{"formula": "calcium gallium aluminum silicide CaGaAlSi", "sg": "Cmcm", "xc": "r²SCAN", "net magnetic moment [μB/atom]": 0.00}
{"formula": "intermetallic BaRh4Al4", "sg": "P4/nmm", "xc": "r2SCAN+rVV10", "net magnetic moment [μB/atom]": 0.00}
{"formula": "intermetallic Fe2RuRh", "sg": "Fm-3m", "xc": "r²SCAN", "net magnetic moment [μB/atom]": 2.25}
{"formula": "MoRu3", "sg": "P-6m2", "xc": "r²SCAN", "net magnetic moment [μB/atom]": 0.00}
{"formula": "ZnGaSnSb3", "sg": "Imm2", "xc": "r2SCAN+rVV10", "net magnetic moment [μB/atom]": 0.00}
{"formula": "zirconium gold carbide Zr6Au3C4", "sg": "R-3m", "xc": "GGA-PBEsol", "net magnetic moment [μB/atom]": 0.00}
{"formula": "AuCu3-type ScIn3", "sg": "Pm-3m", "xc": "r²SCAN", "net magnetic moment [μB/atom]": 0.00}
{"formula": "Zr3Ta6PbSnC7", "sg": "P-3m1", "xc": "r²SCAN", "net magnetic moment [μB/atom]": 0.00}
{"formula": "beta-tin difluoride", "xc": "r²SCAN", "net magnetic moment [μB/atom]": 0.00}
{"formula": "barium aluminum niobate (Ba2AlNbO6)", "sg": "Fm-3m", "xc": "HSE06", "net magnetic moment [μB/atom]": 0.00}
{"formula": "strontium chromium fluoride SrCrF4", "sg": "I4/mcm", "xc": "r2SCAN+rVV10", "remark": "the magnetic order is undecided", "net magnetic moment [μB/atom]": 0.67}
{"formula": "Y2C3", "sg": "I-43d", "xc": "r2SCAN+rVV10", "net magnetic moment [μB/atom]": 0.00}
{"formula": "cesium bismuth hafnium sulfide CsBiHf2S6", "sg": "C2/m", "xc": "r2SCAN+rVV10", "net magnetic moment [μB/atom]": 0.00}
{"formula": "intermetallic PtCu2Ag5", "sg": "P4/mmm", "xc": "r²SCAN", "net magnetic moment [μB/atom]": 0.00}
{"formula": "thallic phosphate (TlPO4)", "sg": "Pnma", "xc": "r2SCAN+rVV10", "net magnetic moment [μB/atom]": 0.00}
{"formula": "Sc2Mg2Pt3", "sg": "I4/mmm", "xc": "r²SCAN", "net magnetic moment [μB/atom]": 0.00}